Computed values

Calculations on Si/Ti-terminated Ti$_{5}$Si$_{3}$(0001) with one outermost Si atom replaced by Zr with rev-vdW-DF2 (remark: this method missed its lab check on pure metals) yield a substitution energy (Zr taken from solid Zr, Si returned to solid Si) of 2.45 eV and a segregation energy (from the like site 5.1 Å deep, negative if this site is favored) of -1.37 eV.
Calculations on the Si-terminated IrSi(011) surface with one Si atom at 2.7 Å depth replaced by Ir (c > a > b cell setting) with r²SCAN+rVV10 on rescaled rev-vdW-DF2 geometries (remark: the same calculation in rev-vdW-DF2 missed its lab check on pure metals; a whole plane shifted sideways, so it may depend on the slab's size) yield a substitution energy (Ir taken from solid Ir, Si returned to solid Si) of 3.79 eV.
Calculations on Mg in place of one Si atom 2.3 Å below the Mo/Si-terminated tetragonal MoSi2(110) surface with rev-vdW-DF2 (remark: this method missed its lab check on pure metals) yield a substitution energy (Mg taken from solid Mg, Si returned to solid Si) of 1.53 eV and a segregation energy (from the like site 4.5 Å deep, negative if this site is favored) of 0.08 eV.
With rev-vdW-DF2, we obtain for Nb in place of one Si atom 0.4 Å below the Si-terminated NbSi2(10-12) surface (remark: this method missed its lab check on pure metals) a substitution energy (Nb taken from solid Nb, Si returned to solid Si) of 1.72 eV and a segregation energy (from the like site 4.1 Å deep, negative if this site is favored) of -0.14 eV.